Computed values

Formula; Symmetry; System; Theory; Remark; Result
Fe2O9Se3; P63/m; +3% uniaxial strain parallel to [0001]; r2SCAN; not the ground state; average electron effective mass 1.92 m0
Ba3Ni4Si16; I4/mmm; -; PBE; -; volume per atom 17.6 Å³/atom
As6Re2V; P2/m; -; PBE; -; largest on-site spin moment 1.020 Bohr magnetons
Br3Cs2I3Sn; Fmm2; biaxially strained by -2.4% in the (100) plane; PBE; -; "largest Br–ligand distance in the first coordination shell 2.668 angstrom; ε⊥ (normal to the (100) plane) 2.505 %"
Hf2ZrTiSi4; Pm; +4.5% biaxial strain in the (001) plane, other dimensions held; PET-MAD-S 1.6 (machine-learned potential); -; "strain energy per atom 63.27 meV per atom; ⟨σ∥⟩ (tension positive) 12.40 GPa"
V2CO2; -; sheet; PBE; -; density of states N(E) averaged over approximately EF ± 0.2 eV 0.350 states/eV per atom
ZrAl3-type MnPd3; -; FM; PBEsol; -; magnetic moment 1.14 μ_B/atom
FeCo4Ni; P3m1; +1% biaxial strain in the (0001) plane; optB88-vdW; -; magnetic moment 1.58 μ_B/atom
Ba2O6SnTi; Fm-3m; -; PBEsol+U; -; energy relative to the Amm2 phase -16.42 meV per atom
ordered Sn0.5Ge0.5Te; R-3m; -; PET-OMat-S (machine-learned potential); -; volume per atom 29.9 Å³/atom
GeSiZr; C2/c; -; PBEsol; -; "a 5.140 angstrom; cell parameter along the b axis 8.752 angstrom; lattice parameter c 5.195 angstrom; ρ_calc 6.278 g/cm3; mean nearest-neighbour (NN) spacing 2.681 angstrom; angle β between the conventional lattice vectors a and c 119.6 deg"
AlCNa3Se; Ima2; +2% biaxial strain in (001), no Poisson relaxation; WC; -; average electron effective mass 0.16 m0
MoSSe; P-6m2; -; PBE+rVV10L; -; hole conductivity effective mass (directional harmonic mean) 0.904 m0
ordered Ge0.625Si0.375; P3m1; biaxially strained by +1.5% in the (0001) plane; LDA; -; volume per atom 21.8 Å³/atom
Al2CuTi; Imm2; uniaxial strain ∥ [010]: +4.5%, transverse dimensions constant; PBE; -; "mean nearest-neighbour (NN) spacing 2.690 angstrom; min. Cu–1NN distance 2.673 angstrom; largest Cu–ligand distance in the first coordination shell 3.032 angstrom"
Mo3NbTaTi; Cmm2; -; revPBE; doubtful: it includes the strain energy of another functional's geometry; formation energy from the elements -0.03 eV/atom